At the PBE level, CoPd (space group C2/m) ((100) biaxial strain, ε_∥ = +1%, ε_⊥ = 0) shows an average distance from each atom to its closest neighbor of 2.553 Å, a minimum first-shell distance around Co of 2.470 Å and a maximum first-shell Co–neighbour separation r_max of 2.978 Å.
According to PBE, Co2TiWO8 (space group Amm2) (on the lattice of Co2ZrWO8) has an average distance from each atom to its closest neighbor of 1.809 Å and a ⟨d⟩ from the Ti site to its 4 NNs of 1.844 Å.